{"formula": "Rb2ZnMnF6", "sg": "Fm-3m", "xc": "HSE06", "theoretical E_g^dir [eV]": 4.89}
{"formula": "Rb2PmPuO6", "sg": "Fm-3m", "xc": "r2SCAN", "remark": "4f levels left out", "theoretical E_g^dir [eV]": 2.17, "theoretical band gap in the presence of spin-orbit coupling [eV]": 1.61}
{"formula": "RbSc(SeO3)(SeO4)", "sg": "R-3m", "xc": "HSE06", "theoretical E_g^dir [eV]": 5.75, "theoretical band gap in the presence of spin-orbit coupling [eV]": 5.55}
{"formula": "MnScInS3", "sg": "Pnma", "xc": "HSE06", "theoretical E_g^dir [eV]": 1.47}
{"formula": "Cs5BiO", "sg": "Immm", "xc": "HSE06", "theoretical E_g^dir [eV]": 0.70, "theoretical band gap in the presence of spin-orbit coupling [eV]": 0.37, "theoretical SOC-corrected minimum direct gap [eV]": 0.42}
{"formula": "Cs3PmBi2Te6", "sg": "C2/m", "xc": "HSE06", "remark": "4f levels left out", "theoretical E_g^dir [eV]": 2.40}
{"formula": "C18H15Cl3PSb", "sg": "P-1", "xc": "HSE06", "theoretical E_g^dir [eV]": 3.76, "theoretical band gap in the presence of spin-orbit coupling [eV]": 3.66, "theoretical SOC-corrected minimum direct gap [eV]": 3.72}
{"formula": "RbAgRu2O8", "sg": "C2/m", "xc": "HSE06", "theoretical E_g^dir [eV]": 0.93}
{"formula": "Na3Cd2CoO6", "sg": "C2/m", "xc": "r2SCAN+U", "theoretical E_g^dir [eV]": 0.19}
{"formula": "Y2MnNpO8", "sg": "C2/m", "xc": "HSE06", "theoretical E_g^dir [eV]": 2.41, "theoretical band gap in the presence of spin-orbit coupling [eV]": 2.35}
{"formula": "Mn2CrF6", "sg": "P4_2/mnm", "xc": "HSE06", "theoretical E_g^dir [eV]": 3.24}
{"formula": "TlAg2AlF6", "sg": "R-3", "xc": "HSE06", "theoretical E_g^dir [eV]": 4.22, "theoretical band gap in the presence of spin-orbit coupling [eV]": 4.10, "theoretical SOC-corrected minimum direct gap [eV]": 4.10}
{"formula": "Ba4RhRe2O12", "sg": "R3m", "xc": "HSE06", "theoretical E_g^dir [eV]": 0.76}
{"formula": "BaBiO2(NO3)", "sg": "Cm", "xc": "HSE06", "theoretical E_g^dir [eV]": 3.52, "theoretical band gap in the presence of spin-orbit coupling [eV]": 3.36, "theoretical SOC-corrected minimum direct gap [eV]": 3.51}
{"formula": "Ra2OsH6", "sg": "Fm-3m", "xc": "r2SCAN", "theoretical E_g^dir [eV]": 2.42, "theoretical band gap in the presence of spin-orbit coupling [eV]": 2.02}
{"formula": "CsHgGa2Br8", "sg": "R-3", "xc": "HSE06", "theoretical E_g^dir [eV]": 1.05, "theoretical band gap in the presence of spin-orbit coupling [eV]": 0.93}
{"formula": "Cs2PoBr4Cl2", "sg": "I4/mmm", "xc": "HSE06", "theoretical E_g^dir [eV]": 3.65, "theoretical band gap in the presence of spin-orbit coupling [eV]": 2.42, "theoretical SOC-corrected minimum direct gap [eV]": 2.78}
{"formula": "descloizite (lead zinc vanadate hydroxide)", "xc": "HSE06", "theoretical E_g^dir [eV]": 4.12, "theoretical band gap in the presence of spin-orbit coupling [eV]": 4.01, "theoretical SOC-corrected minimum direct gap [eV]": 4.01}
{"formula": "CsK2Mn3(P2O7)2Cl", "sg": "P2/c", "xc": "HSE06", "theoretical E_g^dir [eV]": 5.14}
{"formula": "ScCmO3", "sg": "Pnma", "xc": "HSE06", "theoretical E_g^dir [eV]": 5.80, "theoretical band gap in the presence of spin-orbit coupling [eV]": 5.20}
{"formula": "PrDyO2(OH)2", "sg": "Pm", "xc": "r2SCAN", "remark": "4f levels left out", "theoretical E_g^dir [eV]": 4.48}
{"formula": "Sr2LaSbO6", "sg": "P2_1/c", "xc": "HSE06", "theoretical E_g^dir [eV]": 5.72, "theoretical band gap in the presence of spin-orbit coupling [eV]": 5.51, "theoretical SOC-corrected minimum direct gap [eV]": 5.73}
{"formula": "MnF4", "sg": "I41/a", "xc": "HSE06", "theoretical E_g^dir [eV]": 4.26}
{"formula": "SrMg2Bi2", "sg": "C2/m", "xc": "r2SCAN+rVV10", "theoretical E_g^dir [eV]": 0.60, "theoretical band gap in the presence of spin-orbit coupling [eV]": 0.00}